Calculations on a 2D sheet of Cr₂ICl₂Br₃ with RPBE+U yield a net moment of 0.8 μB per atom.
With PBEsol, we obtain for the L12 PtFe₃ (111) surface (4.2 Å thick layer) a net moment of 2.2 μB per atom.